Computed values

PBE predicts that In<sub>2</sub>Fe<sub>3</sub>Pr (P6/mmm) has a volume of 19 Å^3/atom.